We ran PBE0-1/3 on CdAl₄SbAs₃Se [Pm] (+1.5% biaxial strain in the (100) plane) and found that its calculated smallest direct gap is 2.722 eV.
We ran DFT (LDA) on cyclohexasulfur (elemental sulfur) (at 0.5 GPa) (remark: doubtful) and found that its mean electron effective mass is 0.46 electron masses.
We ran DFT-PBEsol on Fe₅CoSi₂ [P4̄m2] and found that its formation energy is -0.4 eV per atom.
We ran PBEsol+DMFT on CuMoFe₂Pt₄ [P4/mmm] (+1.5% biaxial strain in the (001) plane) and found that its largest lasting moment of a d shell in the paramagnet is 2.667 μB and its largest instantaneous moment of a d shell is 2.868 μB.